Simulation summary

According to r2SCAN, rhombohedral Zn3GaRhO6 (No. 160) has an enthalpy of formation of -1.57 eV per atom. According to r2SCAN, monoclinic Lu2CuB4O10 (No. 14) has an enthalpy of formation of -2.83 eV per atom. At the r2SCAN level, tetragonal HfAs2 (No. 129) shows an enthalpy of formation of -0.82 eV per atom. At the r2SCAN level, orthorhombic Hf2Co3Ni4 (No. 69) shows an enthalpy of formation of -0.34 eV per atom. At the r2SCAN level, Sr2RhCu3Ga4 (P-4m2) shows an enthalpy of formation of -0.41 eV per atom. At the r2SCAN+rVV10 level, triclinic Tl2PbHgI6 (No. 1) shows an enthalpy of formation of -0.55 eV per atom. At the r2SCAN level, tetragonal YZr2Ti2 (No. 127) shows an enthalpy of formation of 0.12 eV per atom. According to r2SCAN+rVV10, C17H14CuN3S (P-1) has an enthalpy of formation of 0.04 eV per atom. At the r2SCAN+U level, orthorhombic Cu6TaO8 (No. 22) shows an enthalpy of formation of -1.21 eV per atom. According to r2SCAN, hexagonal Y3PtAgAuIn3 (No. 174) has an enthalpy of formation of -0.86 eV per atom. According to r2SCAN, tetragonal Ti3Co4In (No. 123) has an enthalpy of formation of -0.34 eV per atom. At the r2SCAN+rVV10 level, C22H30N12O8Zn (P-1) shows an enthalpy of formation of -0.31 eV per atom. According to r2SCAN+rVV10, monoclinic RbMgMnTe3 (No. 11) has an enthalpy of formation of -0.86 eV per atom. At the r2SCAN level, orthorhombic Cu5ZnSi (No. 63) shows an enthalpy of formation of -0.03 eV per atom. At the r2SCAN level, orthorhombic Ti6ZnIn5 (No. 65) shows an enthalpy of formation of -0.26 eV per atom. At the r2SCAN+U level, Ba3Hf2VO9 (C2/m) shows an enthalpy of formation of -3.45 eV per atom. At the r2SCAN level, monoclinic Mo2Rh2Pt (No. 15) shows an enthalpy of formation of -0.21 eV per atom. According to r2SCAN, orthorhombic Pb(N3)Br (No. 62) has an enthalpy of formation of -0.03 eV per atom. At the r2SCAN level, tetragonal Y2Cu3InGa4 (No. 115) shows an enthalpy of formation of -0.49 eV per atom. According to r2SCAN, orthorhombic SrGeOS2 (No. 19) has an enthalpy of formation of -1.73 eV per atom. At the r2SCAN+U level, SrTb2Fe2O7 (P42/mnm) shows an enthalpy of formation of -2.94 eV per atom. According to r2SCAN, RhPt6Sn (P4/mmm) has an enthalpy of formation of -0.16 eV per atom. According to r2SCAN, monoclinic Na3Pa2NbN6 (No. 12) has an enthalpy of formation of -1.26 eV per atom. At the r2SCAN level, NiRhCu3 (Cc) shows an enthalpy of formation of 0.05 eV per atom.